Calculated properties

Formula; Space group; Functional; Remark; Result
SrAlInSnO6; R3; mBJ; doubtful; hole conductivity effective mass (directional harmonic mean) 3.220 m₀
Ba2SnGeO6; P21; PBEsol; -; "hole conductivity effective mass (directional harmonic mean) 3.903 m₀; polycrystalline shear modulus in the Voigt-Reuss-Hill approximation 28.16 GPa; E_VRH 72.89 GPa; highest Γ-point phonon frequency of the simulation cell 771.4 cm^-1; energy relative to the composition-weighted average of BaGeO3 and BaSnO3 in their P212121 forms 11.53 meV per atom; Poisson's ratio from the Hill-averaged bulk and shear moduli 0.294"
Ga2MgS3Se; P1, No. 1; r²SCAN+rVV10; -; hole conductivity effective mass (directional harmonic mean) 0.660 m₀
Ga5BN6; P3m1, No. 156; PBEsol; -; "hole conductivity effective mass (directional harmonic mean) 0.495 m₀; polycrystalline shear modulus in the Voigt-Reuss-Hill approximation 42.47 GPa; E_VRH 119.1 GPa; C11 248.6 GPa; C12 236.6 GPa"
ordered Al2STe0.5Se1.5; P1, No. 1; r2SCAN; -; "hole conductivity effective mass (directional harmonic mean) 1.195 m₀; highest Γ-point phonon frequency of the simulation cell 488.7 cm^-1; energy relative to the composition-weighted average of Al2SSe2 and Al2STe2 in their Imm2 forms 11.18 meV per atom"
Ba7SrSi16; Pm; r2SCAN; -; "hole conductivity effective mass (directional harmonic mean) 0.478 m₀; highest Γ-point phonon frequency of the simulation cell 507.7 cm^-1; energy relative to the composition-weighted average of BaSi2 and SrSi2 in their Pnma forms -1.293 meV per atom"
ordered GaP0.6As0.4; Imm2, No. 44; r2SCAN; -; "hole conductivity effective mass (directional harmonic mean) 0.188 m₀; polycrystalline shear modulus in the Voigt-Reuss-Hill approximation 53.96 GPa; E_VRH 132.8 GPa; Poisson's ratio from the Hill-averaged bulk and shear moduli 0.231; empirically predicted hardness H_V 8.148 GPa"
ZrNa2Cl6; I4/m, No. 87; r²SCAN+D3(BJ)-ATM; doubtful; hole conductivity effective mass (directional harmonic mean) 2.012 m₀
Cd4SSe2Te; I-4; r2SCAN; -; "hole conductivity effective mass (directional harmonic mean) 0.249 m₀; polycrystalline shear modulus in the Voigt-Reuss-Hill approximation 15.24 GPa; E_VRH 41.52 GPa; C11 62.21 GPa; C12 44.51 GPa; C13 44.42 GPa"
ZnMg3Cd2S6; Cm, No. 8; PBEsol; -; "hole conductivity effective mass (directional harmonic mean) 0.533 m₀; polycrystalline shear modulus in the Voigt-Reuss-Hill approximation 19.12 GPa; E_VRH 51.98 GPa; highest Γ-point phonon frequency of the simulation cell 373.5 cm^-1; Poisson's ratio from the Hill-averaged bulk and shear moduli 0.359; longitudinal sound speed in the polycrystalline material 5.065 km s⁻¹"
BiCuO4; I-4, No. 82; PBEsol; doubtful: the gap is so narrow that the bands may be inverted; hole conductivity effective mass (directional harmonic mean) 3.631 m₀
ordered CsCd0.5Mg0.5IBr2; I4/mmm, No. 139; r2SCAN; -; hole conductivity effective mass (directional harmonic mean) 0.951 m₀